gas-phase fragmentation of the SnCl₂⁻ anion to Cl⁻ and neutral SnCl / ωB97M-V//ωB97X-D3(BJ) (remark: not checked against measurements) / reaction energy for dissociation at 0 K: 1.92 eV
gas-phase dissociation InMe3(py)⁺ → InMe3 + pyridine⁺, py: pyridine / ωB97M-V//ωB97X-D3(BJ) (remark: not checked against measurements) / reaction energy for dissociation at 0 K: 2.68 eV
gas-phase dissociation PhNMe2⁺ → C7H8N⁺ (SMILES C[N]c1ccccc1) + CH3, parent molecule: N,N-dimethylaniline / ωB97M-V//ωB97X-D3(BJ) (remark: not checked against measurements) / reaction energy for dissociation at 0 K: 3.47 eV
the gas-phase dissociation CF3SO3H⁻ (in loosely held pieces) → CF3SO3 + H⁻, parent molecule: trifluoromethanesulfonic acid / ωB97M-V//ωB97X-D3(BJ) (remark: not checked against measurements) / reaction energy for dissociation at 0 K: 5.62 eV
gas-phase dissociation Hf(OMe)3(SMe)⁻ → Hf(OMe)3 + SMe⁻ / ωB97M-V//ωB97X-D3(BJ) (remark: not checked against measurements; the ion is at best metastable; a dipole-bound anion wouldn't show in this basis) / reaction energy for dissociation at 0 K: 1.73 eV
gas-phase dissociation BH3(SMe2)⁺ → BH3 + Me2S⁺ / ωB97M-V//ωB97X-D3(BJ) (remark: not checked against measurements) / reaction energy for dissociation at 0 K: 0.52 eV
gas-phase dissociation GaMe(OH)2⁺ → GaMe(OH) + OH⁺ / ωB97M-V//ωB97X-D3(BJ) (remark: not checked against measurements) / reaction energy for dissociation at 0 K: 7.41 eV
gas-phase fragmentation of the MoOS⁻ anion to O⁻ and neutral MoS / ωB97M-V//ωB97X-D3(BJ) (remark: not checked against measurements) / reaction energy for dissociation at 0 K: 7.12 eV
gas-phase fragmentation of the PbOF⁻ anion to F⁻ and neutral PbO / ωB97M-V//ωB97X-D3(BJ) (remark: not checked against measurements; unsure, as CCSD(T) disagrees) / reaction energy for dissociation at 0 K: 2.36 eV
gas-phase OH elimination from SiCl(OH)⁻ yielding SiCl⁻ / ωB97M-V//ωB97X-D3(BJ) (remark: not checked against measurements) / reaction energy for dissociation at 0 K: 4.58 eV
Al(OH)₃⁻(g) → Al(OH)₂(g) + OH⁻(g) / ωB97M-V//ωB97X-D3(BJ) (remark: not checked against measurements; the ion is at best metastable) / reaction energy for dissociation at 0 K: 3.79 eV
gas-phase dissociation Zn(OH)(dmap)⁺ (rearranged) → Zn(dmap) + OH⁺, dmap: 1-dimethylamino-2-propoxo / ωB97M-V//ωB97X-D3(BJ) (remark: not checked against measurements) / reaction energy for dissociation at 0 K: 9.34 eV
gas-phase fragmentation SnOI₂⁺ → SnI₂⁺ + O with rearrangement of the fragment ion / ωB97M-V//ωB97X-D3(BJ) (remark: not checked against measurements) / reaction energy for dissociation at 0 K: 2.21 eV
gas-phase dissociation AlH2(NHMe)⁻ → AlH2⁻ + NHMe / ωB97M-V//ωB97X-D3(BJ) (remark: not checked against measurements; the ion is at best metastable) / reaction energy for dissociation at 0 K: 3.04 eV
the gas-phase dissociation NiPr2⁺ (rearranged) → NiPr⁺ (rearranged) + iPr, parent molecule: diisopropylaminyl radical / ωB97M-V//ωB97X-D3(BJ) (remark: not checked against measurements) / reaction energy for dissociation at 0 K: 4.36 eV
CoCl(OH)⁺ → CoCl⁺ + OH (gas phase) / ωB97M-V//ωB97X-D3(BJ) (remark: not checked against measurements) / reaction energy for dissociation at 0 K: 2.62 eV
gas-phase dissociation ZnMe(OEt)⁺ → ZnMe⁺ + OEt / ωB97M-V//ωB97X-D3(BJ) (remark: not checked against measurements; a structure keeps a stray imaginary mode) / reaction energy for dissociation at 0 K: 2.05 eV
gas-phase dissociation CH2FCHF⁻ (in loosely held pieces) → CH2FCH⁻ (as loosely held pieces) + F, parent molecule: 1,2-difluoroethyl radical / ωB97M-V//ωB97X-D3(BJ) (remark: not checked against measurements) / reaction energy for dissociation at 0 K: 5.34 eV
gas-phase dissociation FeCpCl⁻ → FeCp⁻ + Cl / ωB97M-V//ωB97X-D3(BJ) (remark: not checked against measurements) / reaction energy for dissociation at 0 K: 5.31 eV
gas-phase dissociation Ta(NMe2)5⁺ → Ta(NMe2)4 + NMe2⁺ / ωB97M-V//ωB97X-D3(BJ) (remark: not checked against measurements; a ground state's spin is unsure; the ion is taken intact, though it has a lower isomer) / reaction energy for dissociation at 0 K: 5.39 eV
gas-phase dissociation SiF(NMe2)2⁻ → SiF(NMe2) + NMe2⁻ / ωB97M-V//ωB97X-D3(BJ) (remark: not checked against measurements) / reaction energy for dissociation at 0 K: 2.69 eV
bond cleavage in gaseous HfHCl⁻ yielding HfCl⁻ and a neutral H atom / ωB97M-V//ωB97X-D3(BJ) (remark: not checked against measurements) / reaction energy for dissociation at 0 K: 3.49 eV
gas-phase dissociation Rh(NMe2)3⁻ → Rh(NMe2)2⁻ + NMe2 / ωB97M-V//ωB97X-D3(BJ) (remark: not checked against measurements; a ground state's spin is unsure; spin-contaminated) / reaction energy for dissociation at 0 K: 1.94 eV
cleavage of free SnO₂⁺ into SnO and O with the charge retained on the O fragment / ωB97M-V//ωB97X-D3(BJ) (remark: not checked against measurements) / reaction energy for dissociation at 0 K: 5.27 eV